the O interstitial at the Σ9 (221)[1-10] symmetric tilt GB of NiAl (CsCl structure) (solute coverage of 4.06 nm⁻²) was studied in DFT-r2SCAN (remark: a lower structure may exist), where its shortest O-Al distance equals 1.81 Å, its shortest O-Ni distance equals 2.04 Å, its Bader charge of the O solute equals -1.79 e and its expansion normal to the boundary, relative to the clean one equals 0.14 Å.